Simulation summary

Formula; Case; Method; Remark; Formation energy at the electrode's Fermi level (against hcp Ti) [eV]
a Ti vacancy in a stack of monoclinic HfO2(010) between TiN(001) electrodes; 4.2 Å inside the electrode from interface 1, at a site bonded to 6 N, 9.4×10¹³ per cm²; hybrid DFT (HSE06); "one site in one model; a hybrid's energy for a metal is a doubtful reference; not checked against measurements"; 3.30